Simulation summary

Calculations on the reaction O-H* + Hf(NMe2)4 → O-Hf(NMe2)3* + HNMe2 (Hf(NMe2)4 = tetrakis(dimethylamido)hafnium) at a full inhibitor layer of aniline (bound by aniline + OH* → C6H6N* + H2O; 4.2 per nm²), less one molecule per cell, on OH-terminated amorphous HfO2 (6.7 OH nm⁻²) (1.19 nm² cell) with HSE06-D3(BJ)//r2SCAN+rVV10 (remark: not checked against measurements; a surface atom is drawn up, over an unknown barrier; an unconfirmed saddle; one patch of a glass that a learned potential made) yield a transition-state energy (relative to the separated reactants) of 0.35 eV, an activation barrier (from the adsorbed state) of 1.36 eV and a shift of the transition-state energy by the inhibitor (inhibited less uninhibited surface, each at its best site) of 2.41 eV.